First-principles data

Crystal & Symmetry & System & Method & Remark & Result & measured \\
\hline
CuNi & P-6m2 & at 2.5 GPa & r2SCAN meta-GGA & - & mean magnitude of the group velocity on the Fermi surface 3.725 10⁵ m/s & - \\
ZrN & P63/mmc & +1% uniaxial strain along [0001], other dimensions held & DFT-LDA & doubtful & mean magnitude of the group velocity on the Fermi surface 4.708 10⁵ m/s & - \\
TaN & Fm-3m & on the lattice of ZrN & PBE+SOC & doubtful & mean magnitude of the group velocity on the Fermi surface 8.276 10⁵ m/s & - \\
NbC & P63/mmc & on the lattice of NbN & MS2 & doubtful & mean magnitude of the group velocity on the Fermi surface 4.295 10⁵ m/s & - \\
hexagonal ZrHfN$_2$ & #187 & - & DFT (PBE) & doubtful & mean magnitude of the group velocity on the Fermi surface 4.643 10⁵ m/s & - \\
rhombohedral Sb & R-3m & -2% biaxial strain in the (0001) plane & SCAN & - & mean magnitude of the group velocity on the Fermi surface 6.507 10⁵ m/s; strain energy 7.939 meV/atom; mean in-plane normal stress in the tension-positive convention -1.883 GPa & - \\
Y2TeSe & R-3m & - & r2SCAN meta-GGA & doubtful & mean magnitude of the group velocity on the Fermi surface 4.848 10⁵ m/s & - \\
NbN & Fm-3m & - & revPBE & doubtful & mean magnitude of the group velocity on the Fermi surface 8.385 10⁵ m/s & - \\
orthorhombic CaS$_3$ & #25 & at 1 GPa & DFT (PBE) & - & mean magnitude of the group velocity on the Fermi surface 13.10 10⁵ m/s & - \\
monoclinic Ti$_2$SiGe & #12 & +5.4% shear strain between [001] and [010] & AM05 & doubtful & mean magnitude of the group velocity on the Fermi surface 3.704 10⁵ m/s & - \\
orthorhombic Al$_2$AsP & #44 & - & optB88-vdW & doubtful & mean magnitude of the group velocity on the Fermi surface 8.916 10⁵ m/s & - \\
tetragonal CoNiCuAl & #99 & on the lattice of IrNiCuAl & DFT (PBE) & doubtful & mean magnitude of the group velocity on the Fermi surface 2.474 10⁵ m/s & - \\
hexagonal AlIn & #187 & - & r2SCAN meta-GGA & doubtful & mean magnitude of the group velocity on the Fermi surface 16.85 10⁵ m/s & - \\
orthorhombic AgNS$_2$ & #44 & - & revTPSS & - & mean magnitude of the group velocity on the Fermi surface 4.679 10⁵ m/s & - \\
orthorhombic CaSn & #63 & +2% uniaxial strain along [001] & DFT (PBE) & doubtful & mean magnitude of the group velocity on the Fermi surface 3.930 10⁵ m/s & - \\
cubic AgSb$_3$ & #221 & - & r2SCAN meta-GGA & doubtful & mean magnitude of the group velocity on the Fermi surface 7.670 10⁵ m/s & - \\
Cu2SnBi & P-6m2 & - & RPBE & doubtful & mean magnitude of the group velocity on the Fermi surface 8.246 10⁵ m/s & - \\
tetragonal TlAuBi$_2$ & #123 & - & DFT-LDA & doubtful & mean magnitude of the group velocity on the Fermi surface 7.522 10⁵ m/s & - \\
tetragonal PbP & #123 & - & DFT (PBE) & doubtful & mean magnitude of the group velocity on the Fermi surface 10.64 10⁵ m/s & - \\
tetragonal CdPbAs$_2$ & #115 & at 2 GPa & DFT-LDA & - & mean magnitude of the group velocity on the Fermi surface 4.271 10⁵ m/s & - \\
L12 Pt$_3$Cd & - & on the lattice of Pt3Zn & r2SCAN meta-GGA & doubtful & mean magnitude of the group velocity on the Fermi surface 4.553 10⁵ m/s & - \\
hexagonal TiS & #187 & +2% uniaxial strain along [0001] & DFT (PBEsol) & - & mean magnitude of the group velocity on the Fermi surface 2.446 10⁵ m/s; strain energy 4.936 meV/atom; σ (uniaxial, tension positive) 5.609 GPa & - \\
cubic Fe$_3$Ag & #221 & - & r2SCAN meta-GGA & doubtful & mean magnitude of the group velocity on the Fermi surface 2.883 10⁵ m/s & - \\
rhombohedral AgAlNCl & #160 & - & r2SCAN+D4 & doubtful & mean magnitude of the group velocity on the Fermi surface 2.439 10⁵ m/s & - \\
cubic As & #221 & - & DFT (PBEsol) & doubtful & mean magnitude of the group velocity on the Fermi surface 16.05 10⁵ m/s & - \\
MnTe & Fm-3m & - & DFT-LDA & - & mean magnitude of the group velocity on the Fermi surface 4.910 10⁵ m/s; spin polarisation in the vicinity of the Fermi level -45.62 %; highest spin moment of any atom 3.657 Bohr magnetons & MnTe (NiAs type, P63/mmc): ordered moment 5 μB (for Mn) \\
trigonal HfMoN$_2$ & #164 & - & WC & - & mean magnitude of the group velocity on the Fermi surface 3.939 10⁵ m/s & - \\
hcp Ir & #194 & - & AM05+SOC & doubtful & mean magnitude of the group velocity on the Fermi surface 4.842 10⁵ m/s & - \\
tetragonal Hg$_3$Zn & #139 & - & PBE+D4 & doubtful & mean magnitude of the group velocity on the Fermi surface 11.89 10⁵ m/s & - \\
hexagonal SiSn & #194 & - & DFT-LDA & - & mean magnitude of the group velocity on the Fermi surface 10.46 10⁵ m/s; G$_H$ 25.05 GPa; Hill-averaged Young's modulus 67.40 GPa; E − E(Pmma) 180.9 meV/atom; ν (Hill average) 0.345; isotropic aggregate V$_P$ 4.330 km s⁻¹ & - \\
L12 PtNi$_3$ & - & at 8 GPa & r2SCAN meta-GGA & doubtful & mean magnitude of the group velocity on the Fermi surface 2.679 10⁵ m/s & - \\
orthorhombic PbTiCSn & #25 & at 2 GPa & PBE+D3(BJ) & doubtful & mean magnitude of the group velocity on the Fermi surface 4.039 10⁵ m/s & - \\